Crystal  System  Theory  Remark  avg. Ba Born effective charge (BEC, aa component) [e]  bb component of the Born effective charge tensor averaged over Ba sites [e]  Site-averaged BEC of Ba along c [e]  avg. Zr Born effective charge (BEC, aa component) [e]  bb component of the Born effective charge tensor averaged over Zr sites [e]  Site-averaged BEC of Zr along c [e]
perovskite BaZrO3 supercell of 8 formula units with 1 Zr replaced by Ga and 1 H added interstitially  lowest arrangement found, stress-free, space group Pm, pseudocubic axes a ≤ b ≤ c  PBEsol on r²SCAN+rVV10 geometries  not checked against measurements; its symmetry isn't settled  2.75  2.73  2.78  6.03  6.04  5.88